First-principles data

At the ωB97M-V with measured sublimation enthalpies level, the reaction RuOF4(g) + 2 CH3CH2OH(g) → Ru(s) + 2 CH3CHO(g) + 1/2 O2(g) + 4 HF(g) (remark: this method missed its lab check) shows a reaction enthalpy at 298 K of -2.60 eV.
At the RPBE//r²SCAN+rVV10 level, the reaction SiH2Cl2(g) → SiHCl2* + H* (dissociative adsorption; SiHCl2 goes to the Sn atom and H to the Ge atom) at neighbouring atoms of two dimers in one row (bare Ge and bare Sn) on clean Ge(001)-(2×1) surface (2.56 nm² slab cell) (remark: not checked against measurements) shows an adsorption energy before reaction (negative if bound) of 0.33 eV and a reaction energy (from the separated reactants to the product) of -0.20 eV.
According to r²SCAN+rVV10//rev-vdW-DF2, loss of one H atom from adsorbed CHOH to the surface, forming COH* and H*, on Al-terminated Al3Ta(110) (remark: the same calculation in rev-vdW-DF2 missed its lab check) has an activation barrier from the adsorbed reactant of 1.19 eV.
According to HSE06-D3(BJ)//r²SCAN+rVV10, tricarbonyl(trimethylenemethane)ruthenium adsorbed on a full inhibitor layer of methanesulfonic acid (bound by MeSO3H + OH* → CH3SO3* + H2O; 3.4 per nm²) on amorphous SiO2 with 4.1 OH per nm² (1.45 nm² cell) (remark: not checked against measurements; one patch of a glass that a learned potential made; the slab has a lower form) has a molecular adsorption energy (negative if bound) of -0.68 eV.
At the r²SCAN level, an O vacancy with one H inside, in amorphous InZnO (cation ratio In:Zn = 1:2) (+1 charge state, H coordinated by three Zn (1.81, 1.83, 1.86 Å) and 2.71 Å from the closest O) (remark: a learned potential made the glass; this method's wavenumbers just missed their lab check) shows a highest harmonic wavenumber of H of 1043 cm-1 and a Bader charge of H of -0.46 e.
At the rev-vdW-DF2 level, the reaction Ir(CF3C(O)CC(CF3)O)* → Ir* + CF3C(O)CC(CF3)O* on Ir(211) (remark: this method puts whole depositions too far uphill) shows a reaction energy (each species adsorbed separately) of -0.05 eV.
At the ωB97M-V//ωB97X-D3(BJ) level, the gas-phase reaction HfI4 + HOSiH2OSiH2OH → Hf(OSiH2OSiH2OH)I3 + HI (second reactant: a molecular model of a pair of neighbouring silanols; surface modeled: silica) (remark: not checked against measurements; the new group bends back onto the metal, which a surface may not allow) shows a reaction enthalpy at 298 K of -77.2 kJ/mol, a Gibbs energy of reaction at 100 °C and 1 bar of -63.7 kJ/mol, a Gibbs energy of reaction at 200 °C and 1 bar of -60.5 kJ/mol, a Gibbs energy of reaction at 300 °C and 1 bar of -57.5 kJ/mol and a Gibbs energy of reaction at 400 °C and 1 bar of -54.7 kJ/mol.
At the ωB97M-V//ωB97X-D3(BJ) level, gaseous OsOF3 (name: trifluorooxoosmium) (remark: not checked against measurements) shows a vertical ionization energy of 11.52 eV, an adiabatic ionization energy of 10.66 eV, a vertical electron affinity of 3.10 eV, an adiabatic electron affinity of 3.52 eV and an anion vertical detachment energy of 3.89 eV.
According to PBE0-D3(BJ)//ωB97X-D3(BJ), LaCl3⁻ formation through loss of neutral PH3 in DEA to gaseous LaCl3(PH3) (remark: not checked against measurements) has a thermochemical threshold energy at 0 K of -0.76 eV.
According to scalar-relativistic r²SCAN, an isolated pair of neutral Be and Ca atoms (lowest electronic state found) has an energy of the next electron configuration found above the lowest (2.8 Å apart) of 0.17 eV.
According to HSE06 on r²SCAN geometries, an O atom (bonded to 3 In at 2.06 to 2.15 Å) in underdense amorphous InGaZnO4 of density 4.75 g/cm³ (quenched, defect-free, sample ID 3) (remark: such values missed their lab check; a learned potential made the glass) has a quadrupole coupling C_Q of ¹⁷O of 4.38 MHz.
According to rev-vdW-DF2, the reaction SiH2N(C(CH3)(NCH(CH3)2))(CH(CH3)2)* → SiHN(C(CH3)(NCH(CH3)2))(CH(CH3)2)* + H* on Cu(111) (remark: not checked against measurements) has a reaction energy (each species adsorbed separately) of 0.17 eV.
At the transition-state theory on r²SCAN+rVV10 level, the reaction Hf(NMe2)4 → Hf(NMe2)3* + NMe2* (Hf(NMe2)4 = tetrakis(dimethylamido)hafnium) on clean NiAl(110) surface (cell footprint 0.92 nm², gas pressure set to 10 Pa) (remark: this method missed its lab check on sticking probabilities; crowded by its periodic images; the product can fall back, so it assumes a further step that takes 1 s; the saddle may be that of another motion) shows a log10 of the net rate per site in s⁻¹, ignoring competing reactions (150 °C) of -6.9, a log10 of the net rate per site in s⁻¹, ignoring competing reactions (250 °C) of -5.6, a log10 of the net rate per site in s⁻¹, ignoring competing reactions (350 °C) of -5.6 and a log10 of the net rate per site in s⁻¹, ignoring competing reactions (450 °C) of -7.5.
At the ωB97X-D3(BJ) level, gaseous tBu-amd (name: the neutral radical of the N,N'-di-tert-butylacetamidinato ligand) shows a zero-point energy of 8.107 eV.
At the scalar-relativistic r²SCAN level, the He + Ir system (two neutral atoms in free space) (lowest potential curve found, separated-atom asymptote set to zero) (remark: not checked against measurements; lacks spin-orbit coupling, which matters here) shows an interaction energy (1.2 Å apart) of 5.411 eV, an interaction energy (1.3 Å apart) of 3.150 eV, an interaction energy (1.4 Å apart) of 1.947 eV, an interaction energy (1.5 Å apart) of 1.359 eV, an interaction energy (1.6 Å apart) of 1.101 eV and an interaction energy (1.8 Å apart) of 0.599 eV.
According to transition-state theory on PBE0-D3(BJ) with Lindemann falloff, the gas-phase reaction CF2CCHC(CF2)OH → CF2CCCCF2 + H2O (remark: the same calculation in ωB97M-V missed its lab check on main-group rates) has a log10 of the rate constant in s⁻¹ (300 °C, in 100 Pa of N2) of -17.0.
According to HSE06-D3(BJ)//r²SCAN+rVV10, the etch step (*NH)2(*O)SiF + HF(g) → (*NH)(*O)SiF2 + *NH2 (HF breaking the Si-N back bond) on amorphous Si2N2O surface bearing 1.7 NH2 groups, 3.4 OH groups and 3.4 NH groups per square nanometer (Si site with initial bond lengths Si–F 1.59 Å, Si–O 1.64 Å, Si–N 1.69 and 1.71 Å, 1.71 Å bond cleaved, 1.18 nm² cell) (remark: not checked against measurements; its edge-sharing tetrahedra may be unusually reactive; one patch of a glass that a learned potential made; one site of one small amorphous model; the surface is metastable, as it has a lower form) has a reaction energy (from the separated reactants to the product) of -1.12 eV.
According to PBEsol + dilute-defect thermodynamics with r²SCAN vibrations, a Ni self-interstitial in nickel monosilicide (Pnma, no. 62) (non-split, open-site interstitial, lowest E_f of those found) (remark: not checked against measurements) has a log10 of the equilibrium concentration per lattice site at 400 °C (stoichiometric crystal) of -8.9, a log10 of the equilibrium concentration per lattice site at 400 °C (0.2 at.% excess Ni) of -3.7 and a log10 of the equilibrium concentration per lattice site at 400 °C (0.2 at.% excess Si) of -15.0.
According to PBEsol on rescaled r²SCAN geometries, the N-N pair (interstitial N) in Al (Fm-3m) (108-site supercell, 2.55 Å apart, sharing 2 host neighbours, each N beside 4 Al) (remark: not checked against measurements; takes r2SCAN's k-mesh correction, which is too large for this functional; the interaction reaches far, so further shells and periodic images may matter) has a binding energy (positive if they attract) of -0.328 eV.
According to HSE06 on r²SCAN+rVV10 geometries, zinc blende GaN with Sc on 4.17% of the cation sites (stress-free, one quasi-random Ga46Sc2N48 cell) (remark: this method missed its lab check) has a computed band gap (counting any defect levels) of 3.17 eV.
At the transition-state theory on r²SCAN+rVV10 level, the reaction SiH4(g) → SiH3* + H* (dissociative adsorption) at the two atoms of one dimer (bare Si and bare Si) on clean Si(001)-(2×1) with a subsurface As atom under the reaction site (2.36 nm² slab cell) (remark: this method missed its lab check on barriers) shows a log10 of the rate of crossing the barrier in s⁻¹ (from the gas at 1 Torr, per free site, 400 °C) of 2.7, a log10 of the rate of crossing the barrier in s⁻¹ (from the gas at 1 Torr, per free site, 600 °C) of 2.8, a log10 of the rate of crossing the barrier in s⁻¹ (from the gas at 1 Torr, per free site, 800 °C) of 2.9, a log10 of the rate of crossing the barrier in s⁻¹ (from the gas at 1 Torr, per free site, 1000 °C) of 3.0, a log10 of the rate constant of crossing the barrier in s⁻¹ (from the adsorbed state, 400 °C) of 9.9 and a log10 of the rate constant of crossing the barrier in s⁻¹ (from the adsorbed state, 600 °C) of 10.5.
At the transition-state theory on r²SCAN+rVV10 level, the reaction H* + H* → H2(g) (recombinative desorption) at neighbouring atoms of two dimers in one row (Ge-H and Ge-H) on H-terminated Ge(001)-(2×1) (2.56 nm² slab cell) (remark: this method missed its lab check on barriers) shows a log10 of the rate constant of crossing the barrier in s⁻¹ (300 °C) of -0.9, a log10 of the rate constant of crossing the barrier in s⁻¹ (400 °C) of 1.2 and a log10 of the rate constant of crossing the barrier in s⁻¹ (500 °C) of 2.8.
According to HSE06-D3(BJ)//r²SCAN+rVV10, the reaction O-[C3H9Si]* + MoO2Cl2 → O-MoOCl2(O[C3H9Si])* at a full inhibitor layer of (dimethylamino)trimethylsilane (bound by SiMe3(NMe2) + H* → SiC3H9* + C2H7N; 2.5 per nm²) on amorphous HfO2 with 6.7 OH per nm² (1.19 nm² cell) (remark: not checked against measurements; one patch of a glass that a learned potential made) has a reaction energy (from the separated reactants to the adsorbed products) of -1.12 eV.
At the ωB97X-D3(BJ) level, gaseous AuMe(C2H4) (name: (ethylene)(methyl)gold) shows a zero-point energy of 2.451 eV.